{"compound": "Σ3 (112)[1-10] symmetric tilt grain boundary in bcc Mo", "system": "pulled along its normal at 0 K with the lateral lattice held, 20-site bicrystal 2.7 Å across at its narrowest with boundaries 13 Å apart, 450 eV cutoff, strain counted from the clean bicrystal's length", "method": "DFT-r2SCAN", "remark": "not fully relaxed", "maximum void radius under 24% tensile strain, atomic radii not subtracted [Å]": 2.7, "largest lateral slip between neighbouring atoms (at 24% strain) [Å]": 0.8}
{"compound": "orthorhombic AlZr", "space_group": "Cmcm, No. 63", "system": "off-stoichiometric, +0.2 at.% Zr", "method": "PBEsol + transition-state theory with r²SCAN vibrations", "remark": "the same calculation in r2SCAN missed its lab check on diffusion in compounds; a lower path may exist", "Ea(Df.u., ∥ b, 300 °C) for net transport of whole formula units, non-tracer [eV]": 3.83, "base-10 logarithm of the formula-unit diffusion coefficient for net, non-tracer transport along [010], in cm²/s, at 100 °C": -53.4, "base-10 logarithm of the formula-unit diffusion coefficient for net, non-tracer transport along [010], in cm²/s, at 300 °C": -35.4, "base-10 logarithm of the formula-unit diffusion coefficient for net, non-tracer transport along [010], in cm²/s, at 400 °C": -30.4}
{"compound": "diamond cubic elemental silicon", "space_group": "Fd-3m, No. 227", "system": "substitutional Au paired with substitutional C (Au_Si–C_Si), overall spin moment 0 μB when the defect charge is +1, 1 μB when it is 0", "method": "HSE06 + one-dimensional multiphonon theory", "remark": "such values missed their lab check badly, and real capture can be far faster", "direct nonradiative multiphonon hole capture cross section at T = 300 K, initial charge state 0 [cm²]": 3e-15, "direct nonradiative multiphonon hole capture cross section at T = 150 K, initial charge state 0 [cm²]": 1.4e-15, "direct nonradiative multiphonon hole capture cross section at T = 450 K, initial charge state 0 [cm²]": 4.4e-15, "Cp (300 K, direct multiphonon capture, defect charge q = 0 before capture) [cm³/s]": 4.7e-08, "thermal activation energy of σp near 300 K, hole capture by the defect in charge state 0 [eV]": 0.03}
{"compound": "non-crystalline In–Ga–Zn oxide with [In]:[Ga]:[Zn] = 1:1:4", "system": "In atom (bonded to 5 O; 3.62 Å from the defect) at interstitial H (charge -1; as a hydroxyl; nearest metals Zn at 2.3 Å, In at 2.6 Å, Ga at 2.7 Å, In at 2.8 Å and Ga at 2.8 Å)", "method": "DFT-r2SCAN", "remark": "not checked against measurements; a learned potential made the glass; it may ionize in a larger cell; metals trap two of the electrons, and in HSE06 such forms are almost never as stable as charge +1; without the cell's charged background, about 0.2 eV higher per unit of positive charge; with the core hole its sign may differ", "initial-state In 1s binding energy relative to the average for indium in the defect-free film [eV]": 0.37, "defect-induced initial-state shift in the In 1s binding energy of the same atom [eV]": 0.07}
{"compound": "adsorbed CH3CH2CH on Al/Sc-terminated Al3Sc(111)", "method": "RPBE//rev-vdW-DF2", "remark": "the same calculation in rev-vdW-DF2 missed its lab check", "E_f (vs. CH4(g), H2(g)) [eV]": 2.57}
{"compound": "gas-phase reaction Y(SiH3)3 → Y(SiH3)2 + SiH3", "method": "a collision-limit estimate on PBE0-D3(BJ)", "remark": "not checked against measurements", "common logarithm of an upper bound on the high-pressure-limit rate constant in s⁻¹ at 200 °C": -8.7, "common logarithm of an upper bound on the high-pressure-limit rate constant in s⁻¹ at 300 °C": -4.3, "common logarithm of an upper bound on the high-pressure-limit rate constant in s⁻¹ at 400 °C": -1.2}
{"compound": "Rh self-diffusion along the coincidence interface of Rh(111) with N-terminated wurtzite AlN(000-1)", "system": "near-coincidence 4:3 cell, rotated through 30°, AlN layer under -0.1% and -0.1% in-plane strain", "method": "DFT-r2SCAN", "remark": "this method missed its lab check; an idealized interface; may depend on the cell's width", "Rh vacancy formation energy [eV]": 0.47, "rhodium self-interstitial formation energy [eV]": 4.56}
{"compound": "SiO2 (amorphous, Si-CH3 coverage 4.1 nm⁻²)", "system": "O atom (in C3H6O2; bonded to H and C; donating an H bond to O) of reacted EtCOOH (turned into C4H9O2 (with CH3 from the slab, on Si)), θ = 0.69 nm⁻²", "method": "r²SCAN+rVV10", "remark": "one small patch, and a learned potential made the glass; other products may be lower", "d(O–H) [Å]": 0.97, "d(O–C) [Å]": 1.41, "H···O distance as donor D in D–H···O [Å]": 2.21, "height above the topmost non-hydrogen atom of the adsorbate-free surface [Å]": 1.4}
{"compound": "gaseous W(OMe)2", "system": "name: dimethoxotungsten", "method": "ωB97M-V//ωB97X-D3(BJ)", "remark": "a ground state's spin is unsure", "spin multiplicity of the ground state": 3}
{"compound": "tetragonal (P42/nmc) Hf0.5Zr0.5O2 with B on 6.25% of the cation sites and compensating vacancies on 1.56% of the O sites", "system": "stress-free, one quasi-random Hf15Zr15B2O63 cell", "method": "r²SCAN+rVV10", "remark": "this method missed its lab check; the tetragonal cell is distorted, and is tetragonal only on average", "direction-averaged clamped-strain static permittivity": 27.5, "smallest principal value of εr^S (static)": 23.6, "middle principal static relative permittivity at fixed strain": 27.7, "highest principal static relative permittivity at constant strain": 31.3}
{"compound": "gaseous c-C4F8", "system": "name: octafluorocyclobutane", "method": "ωB97M-V without VV10//ωB97X-D3(BJ)", "magnitude of the dipole moment [D]": 0.00, "orientationally averaged static electronic polarizability [Å³]": 7.91}
{"compound": "the aqueous cleavage of the Ge-H bond of GeH2(GeH3)-H (a cluster model of germanium) by water", "system": "3 further explicit waters, in pure water, direct path with no adduct", "method": "PBE0-D3(BJ)/SMD//B3LYP-D4", "remark": "this method missed its lab check; ωB97M-V's barriers for Ge and SiGe are far above those from measured etch rates", "maximum Gibbs energy rise from the reactants or any minimum to a later transition state at 25 °C [kJ/mol]": 177.7, "per-bond log10 TST rate (rate in s⁻¹) in water alone at T = 25 °C": -18.3}
{"compound": "hydroxylated α-Al2O3(0001) with a bridging OH density of 15.3 nm⁻²", "system": "band of the bend of OH bonded to two Al (the 3rd highest in wavenumber of 3 such; one mode per cell) at the reacting site before the step O-H* + SiMe2(NMe2)2 → O-SiMe2(NMe2)* + HNMe2, computational cell 1.4 nm² in area", "method": "r²SCAN+rVV10", "remark": "not checked against measurements; less sure, as it couples to atoms that were held", "IIR per cell (E ⊥ surface) [km/mol]": 4.9}
{"compound": "NH2/H-terminated AlN(10-10) (one NH2 on each top-layer Al, one H on each top-layer N)", "system": "Al atom (in AlCl2; bonded to 2 Cl, and to 2 N of the surface) of the adsorbed product of the step N-H* + AlCl3 → N-AlCl2* + HCl, θ = 1.08 nm⁻²", "method": "HSE06 ΔSCF on r²SCAN+rVV10 geometries", "remark": "its lab check passed, but had no case like this; the product may have lower forms", "XPS chemical shift of Al 2p3/2 from the substrate component [eV]": 1.45}
{"compound": "tetragonal (P42/nmc) HfO2 with Si on 6.25% of the cation sites", "system": "clamped to the polar phase's (001) plane at 0% biaxial strain, in its own lowest orientation, one quasi-random Hf30Si2O64 cell", "method": "DFT-r2SCAN", "remark": "the same calculation in r2SCAN+rVV10 missed its lab check; the tetragonal cell is distorted, and is tetragonal only on average", "direction-averaged clamped-strain static permittivity": 27.8, "static permittivity normal to the film at fixed strain, with its fourfold axis in the film's plane": 32.0, "smallest principal value of εr^S (static)": 18.6, "middle principal static relative permittivity at fixed strain": 30.4, "highest principal static relative permittivity at constant strain": 34.4}
{"compound": "bare (111)-oriented gold surface", "system": "ordered monolayer of the carboxylic acid C13H26O2 (R-COOH → RCOO* + ½ H2, R = dodecyl)", "method": "BEEF-vdW on rev-vdW-DF2 geometries", "remark": "this kind of calculation missed its lab check; without the herringbone reconstruction", "packing density with the lowest energy per molecule among 3.92, 4.58 and 5.49 [molecules/nm²]": 4.58}
{"compound": "BCl3 on the bare titanium (0001) surface", "system": "coverage 0.84 per nm², reacted: split into B (on Ti) and 3 × Cl (on Ti), 3 B-Cl bonds opened", "method": "vdW-DF2", "remark": "the same calculation in r2SCAN+rVV10 missed its lab check; other products may be lower", "E_ads for reactive adsorption from the gas phase (negative if exothermic) [eV]": -6.26}
{"compound": "substitutional N on the O site in amorphous In-Zn-O (In:Zn = 1:5)", "system": "O site, d(O–Zn) = 2.08, 2.08 Å and d(O–In) = 2.20, 2.31 Å in the pristine structure", "method": "DFT-r2SCAN", "remark": "a learned potential made the glass; not checked against measurements, and a related check on crystals missed; one site in one model", "ε(-/+) − Ev [eV]": 0.46}
{"compound": "a shorted capacitor of tetragonal (P4mm) PbTiO3 (001) between Pt(001) electrodes", "system": "9 cation planes thick, ending in TiO2, fcc Pt strained to fit the film, abrupt single-domain model, at the interface that the polarization points away from", "method": "r²SCAN+rVV10", "remark": "not checked against measurements", "number of contacts from film O to electrode Pt, normalized by interface area [per nm²]": 13.3, "length of the shortest contact between oxygen in the film and platinum in the electrode [Å]": 2.08, "average O(film)–Pt(electrode) contact distance [Å]": 2.08, "number of contacts from film Ti to electrode Pt, normalized by interface area [per nm²]": 26.6, "length of the shortest contact between titanium in the film and platinum in the electrode [Å]": 3.01, "average Ti(film)–Pt(electrode) contact distance [Å]": 3.01}
{"compound": "amorphous HfO2 with 6.7 × 10¹⁴ F atoms/cm²", "system": "reaction F* + SiMe3(NMe2) → NMe2* + SiMe3F (SiMe3(NMe2) = (dimethylamino)trimethylsilane), 1.19 nm² of surface per supercell", "method": "ωB97M-V//r²SCAN+rVV10", "remark": "r2SCAN+rVV10 missed its lab check on barriers; one patch of a glass that a learned potential made; the slab has a lower form", "activation energy from the adsorbed state [eV]": 1.69, "apparent barrier (transition state vs. separated reactants) [eV]": 0.02}
{"compound": "the gas-phase dissociation TiF4(OMe2) → TiF3(OMe2) + F", "method": "r²SCAN-D4//ωB97X-D3(BJ)", "remark": "not checked against measurements", "bond strength (BDE, 0 K) [eV]": 5.93}
{"compound": "the gas-phase dissociation CoOCl2 → CoCl2 + O", "method": "B2GP-PLYP-D3(BJ)//ωB97X-D3(BJ)", "remark": "not checked against measurements", "bond strength (BDE, 0 K) [eV]": 1.03}
{"compound": "C2(ads) → 2 C(ads) on HfN(100) (Hf/N termination)", "method": "rev-vdW-DF2", "remark": "this method missed its lab check; the program warned about an electronic state", "Ea from the adsorbed reactant [eV]": 2.91}
{"compound": "gaseous LuBr3", "system": "name: lutetium tribromide", "method": "binary-encounter-Bethe (BEB) theory on Hartree-Fock orbitals with an ωB97M-V threshold", "remark": "not checked against measurements; Hartree-Fock's electronic state may differ from DFT's", "σ_max (total electron-impact ionization) [Å²]": 15.1, "E(σ_max) for electron-impact ionization [eV]": 64}